DFT results

GGA-PBE predicts that HfZrTi$_2$Si$_8$ in Cm, monoclinic (+1% (001) biaxial strain) has a cell length a of 7.308 angstrom, a b lattice parameter of 7.314 angstrom, a c-axis lattice parameter of 7.276 angstrom, a crystallographic density D$_x$ of 5.206 g/cm³, a mean nearest-neighbour (NN) spacing of 2.558 angstrom and a shortest Si–neighbor distance in the first coordination shell of 2.421 angstrom.